First-principles data

Task: estimate the r2SCAN+rVV10 result for wurtzite Al0.67Sc0.33N with Ca on 4.17% of the cation sites and O on 4.17% of the anion sites (stress-free, one quasi-random Al30Sc16Ca2N46O2 cell).
Answer: V/N_cation 23.39 Å3, c/a ratio 1.499 and mean u parameter 0.4029

Task: estimate the HSE06 result for Mg on Si's site next to O on N's site in β-Si3N4 (space group P63/m) (charge +1, spin 1, on the N site with 3 Si at a mean 1.74 Å, about C1 symmetry, nucleus: Mg with 3 N at 1.90 to 2.01 Å and 1 O at 1.94 Å, part of the defect, 1.97 Å from the atom with the most spin) (remark: the isotropic part lacks core polarization).
Answer: ²⁵Mg Fermi contact term a_iso 3.26 MHz and ²⁵Mg axial hyperfine parameter b (A∥ = a + 2b) -0.07 MHz

Task: estimate the transition-state theory on RPBE//r2SCAN+rVV10 result for the reaction PH2* → PH* + H* (decomposition of an adsorbed fragment; the group's H moves to a surface Si atom that is two bonds from its site, and its P atom bonds to a surface Si atom that is two bonds from its site) at the two atoms of one dimer (Si-PH2 and Si-H) on otherwise clean Si(001)-2×1 under −3.0% in-plane strain (2.22 nm² cell) (remark: r2SCAN+rVV10 missed its lab check on barriers; a bare dimer is flat rather than buckled in some state).
Answer: lg(k/s⁻¹) at 400 °C 5.6, lg(k/s⁻¹) at 600 °C 7.2, lg(k/s⁻¹) at 800 °C 8.3 and lg(k/s⁻¹) at 1000 °C 9.0

Task: estimate the r2SCAN+rVV10 result for the reaction P=O + NH3 → P(NH2)-OH of one molecule with one P=O bond in B- and P-doped silica glass with B:P:Si = 3:2:14 (simulated as Si28B6P4O75) (at one 1.46 Å bond picked for a low product, with the attacked P bonded to 4 O, and the double bond's O to 1 P, with the molecule beside it, before it reacts) (remark: the glass is a bond-switching model; other bonds change too).
Answer: distance from the attacked P to the double bond's O 1.46 Å, distance from the molecule-derived N to the attacked P site 3.81 Å, r(N_mol···H_transferred) 1.04 Å and distance from the double bond's O to the transferred H 1.84 Å

Q: What does r²SCAN give for Re on Hf's site in monoclinic HfO2 (space group P21/c)?
A: The QTAIM charge of the Re atom with the defect in the +3 charge state is 3.06 e, the QTAIM charge of the Re atom with the defect in the +2 charge state is 2.83 e, the QTAIM charge of the Re atom with the defect in the +1 charge state is 2.58 e, the QTAIM charge of the Re atom with the defect in the 0 charge state is 2.28 e, the QTAIM charge of the Re atom with the defect in the -1 charge state is 1.85 e and the QTAIM charge of the Re atom with the defect in the -3 charge state is 1.02 e.

Task: estimate the HSE06 on r2SCAN geometries result for an O atom (bonded to 2 Ga and 1 Zn; 3.73 Å from the defect) at interstitial H (charge -1; as a hydroxyl; nearest metals Ga at 2.2 Å, Zn at 2.4 Å, In at 2.7 Å, Ga at 2.8 Å and Zn at 2.9 Å) in a-InGaZnO4 at a low density of 5.53 g/cm³ (remark: such values missed their lab check; a learned potential made the glass; metals trap two of the electrons, and in HSE06 such forms are almost never as stable as charge +1; includes a lasting rearrangement of the glass).
Answer: ¹⁷O quadrupolar coupling constant C_Q 5.15 MHz

Q: What does r2SCAN+rVV10 give for one N2 molecule in hydrogenated amorphous silicon nitride (SiN:H) with 20% H (modelled as Si44N62H26) (remark: not checked against measurements; the glass is a bond-switching model; for the intact gas, which may also react with the glass)?
A: The solution energy at the most stable site (relative to the free gas, negative if bound, median of 5 cells) is 0.10 eV and the ZPE-corrected solution energy at the most stable site (relative to the free gas, negative if bound, median of 5 cells) is 0.15 eV.

Q: What does LAK on r2SCAN geometries give for an O atom (neighbours Ga at 1.86 Å (which has 3 O), Zn at 1.88 Å (3 O), Zn at 2.01 Å (4 O), In at 2.60 Å (6 O); 2.75 Å from the defect) at an O vacancy (charge +1; the missing O was bonded to 1 In, 1 Ga and 1 Zn; nearest metals Zn at 1.7 Å, Ga at 1.9 Å, In at 2.7 Å, Zn at 3.3 Å and Zn at 3.3 Å) in amorphous In-Ga-Zn oxide (In:Ga:Zn = 5:1:6) (remark: not checked against measurements; a learned potential made the glass; it may ionize in a larger cell; this form is never the stable one in HSE06)?
A: The ¹⁷O isotropic hyperfine coupling constant is -40.2 MHz, the ¹⁷O hyperfine principal value (smallest in magnitude) is -30.1 MHz, the ¹⁷O HFC tensor principal value of intermediate magnitude is -30.6 MHz and the ¹⁷O HFC tensor principal value of greatest magnitude is -59.8 MHz.

Q: What does PBEsol on r2SCAN geometries give for a ruthenium atom occupying a tantalum lattice site (RuTa) in TaN (space group P-6m2, No. 187) (rich limits set by the pure elements or spontaneous vacancies, ignoring other compounds) (remark: not checked against measurements)?
A: The E_sol(Ru), Ta-rich, μ_Ru = E_bulk(Ru) is 3.83 eV and the E_sol(Ru), N-rich, μ_Ru = E_bulk(Ru) is 1.16 eV.

Task: estimate the vdW-DF2 result for SiMe3(OMe) adsorbed on bare RuAl(110) (coverage 1.00 per nm², reacted: split into SiC3H9O (on Al and Ru) and CH3 (on Al and Ru), 1 C-O bond opened) (remark: the same calculation in r2SCAN+rVV10 missed its lab check; other products may be lower).
Answer: reactive adsorption energy from the gas (negative if exothermic) -1.55 eV

Q: What does r²SCAN give for Ir (r2SCAN structure)?
A: The average Fermi velocity is 8.86 ×10⁵ m/s.

Q: What does RPBE on rescaled r2SCAN geometries give for one F atom captured by the Mo monovacancy in Mo3Al (space group Pm-3n, No. 223) (F next to 1 Al and 2 Mo, including the vacancy's formation, F taken from F2 gas, removed Mo referred to the pure element) (remark: not checked against measurements)?
A: The energy of solution ΔE_sol (ZPE not included) is 1.57 eV and the solution energy including r2SCAN zero-point energy is 1.59 eV.

Q: What does optB88-vdW//r2SCAN+rVV10 give for the reaction [C2H5O]* + Ru(tmm)(CO)3 → [C2H5O]Ru(tmm)(CO)2* + CO (Ru(tmm)(CO)3 = tricarbonyl(trimethylenemethane)ruthenium) at a full inhibitor layer of ethanol (bound by EtOH → C2H5O* + ½ H2; 6.7 per nm²) on bare TiN(100) (1.78 nm² cell) (remark: not checked against measurements; from a constrained structure, not a true saddle; its electronic state is in doubt)?
A: The activation barrier relative to the adsorbed state is 5.54 eV.

Task: estimate the rev-vdW-DF2 result for the band of the O-H stretch of weakly hydrogen-bonded OH bonded to two Al (the lower in wavenumber of 2 such; one mode per cell) at the reacting site after the step O-H* + MoOCl4 → O-MoOCl3* + HCl on hydroxylated α-Al2O3(0001), with 15.3 bridging OH per nm² (1.4 nm² cell) (remark: the product may have lower forms).
Answer: mean internuclear distance r of the bonds taking part in the stretch 0.984 Å

Task: estimate the r2SCAN+rVV10 result for the (111) surface of cubic bixbyite Y2O3, initially clean, following adsorption of 0.5 HF nm⁻² (1.94 nm² cell).
Answer: broken backbonds per supercell 0.0

Task: estimate the rev-vdW-DF2 result for the reaction CH3NHC(a) → CH2NHC(a) + H(a) on δ-Ni2Si(100), Ni termination, b < a < c axis convention (remark: this method missed its lab check).
Answer: activation barrier relative to the adsorbed reactant 1.03 eV

Q: What does HISS give for V_O defect in the interface region of a-HfO2 on a-In3GaZn2O8 (2.8 Å into the amorphous In3GaZn2O8 from interface 2, total charge +2, reaction: H in the O vacancy + H on a nearby anion → the vacancy + H2) (remark: one path at one site in one model; the reactants have a lower arrangement; not checked against measurements)?
A: The E_a,fwd is 0.71 eV and the ΔE_rxn is 0.56 eV.

Q: What does CCSD(T)//PBE0-D3(BJ) give for the gas-phase reaction SiH3(NCO) → SiH2 + HNCO (remark: not checked against measurements)?
A: The single-step barrier height in enthalpy at 298 K is 335.2 kJ/mol.

Task: estimate the scalar-relativistic MP2 result for the isolated neutral Se–Sb diatomic system (lowest electronic state found, relative to the separate atoms) (remark: not checked against measurements; less sure, as one determinant describes the pair poorly).
Answer: V(r = 0.4 Å) 4952.2 eV

Task: estimate the LAK on r2SCAN geometries result for an O atom (bonded to 4 Zn; 2.93 Å from the defect) at interstitial H (charge -1; as H on metal; nearest metals Zn at 1.7 Å, Zn at 1.8 Å, Zn at 2.2 Å, Zn at 2.7 Å and Zn at 2.9 Å) in a-In–Ga–Zn–O with cation ratio In:Ga:Zn = 1:1:4 (remark: such values missed their lab check; a learned potential made the glass; usually not the lowest form at this charge).
Answer: ¹⁷O quadrupolar coupling constant C_Q 3.56 MHz

Task: estimate the r2SCAN+rVV10 result for polar orthorhombic (Pca21) Hf0.5Zr0.5O2 with Si on 6.25% of the cation sites (clamped to the polar phase's (111) plane at -1% biaxial strain, in its own lowest orientation, one quasi-random Hf15Zr15Si2O64 cell).
Answer: Q_Bader(Si), mean 3.30 e, Q_Bader(Hf), mean 2.73 e, Q_Bader(Zr), mean 2.69 e and Q_Bader(O), mean -1.37 e

Task: estimate the PBE0-D3(BJ) on r2SCAN+rVV10 geometries result for one H2 molecule in borosilicate glass with a 4:15 molar ratio of boron to silicon (model composition Si30B8O72) (at one cell's bottleneck, in a ring of 7 Si, 3 B and 10 O atoms, centred 2.49 Å from the nearest atom of the undisturbed glass, closest contact H to O 2.40 Å) (remark: not checked against measurements; the glass is a bond-switching model; one of the path's saddles is unconfirmed, so the barrier may be too low).
Answer: activation energy for permeation, from the gas phase to the top of the easiest path through the glass 0.08 eV and migration barrier from the lowest-energy site to the highest saddle point on the most favorable path through the glass 0.22 eV

Q: What does RPBE//r2SCAN+rVV10 give for the reaction NH3(g) → N(surface) + 3/2 H2(g) on Cu(111) slab, initially bare, with N surface coverage of 9.1 atoms per square nanometre (0.66 nm² cell) (remark: r2SCAN+rVV10 missed its lab check; a rebuilt layer, which a real surface needn't reach)?
A: The average reaction energy from zero to this coverage is 2.14 eV.

Q: What does r2SCAN on r2SCAN+rVV10 geometries give for a free-standing ZrO2 slab (parent phase: polar orthorhombic Pca21, orientation: (011), cation layers: 8) (polar axis c, at -3% biaxial strain, with 1 × (OH⁻ added on the positive face and H⁺ added on the negative face) per 36 Å² cell) (remark: not checked against measurements)?
A: The total energy of the uncleaved crystal at matching strain relative to that of undeformed monoclinic bulk (space group P21/c) is 132.6 meV per cation.